DFT results

monoclinic IrNb2PtW4 (Pm) by r2SCAN -> mean distance from W to its 14 nearest neighbours 2.933 Å